First-principles data

compound; system; method; remark; ΔE‡ relative to the separated reactants [eV]; ETS − EIS, with the adsorbed state as initial state (IS) [eV]; ΔE_rxn (separated reactants → adsorbed products) [eV]; ΔE_rxn (separated reactants → separated products) [eV]
a-SiO2 with an OH site density of 4.1 sites/nm²; "reaction [C2F3O2]* + MoO2Cl2 → Cl* + [C2F3O2]MoO2Cl at a full inhibitor layer of CF3COOH (bound by CF3COOH + OH* → C2O2F3* + H2O; 3.4 per nm²), lateral cell area: 1.45 nm²"; r²SCAN+rVV10; "not checked against measurements; one patch of a glass that a learned potential made; the slab has a lower form"; 1.26; 1.79; -0.04; 0.67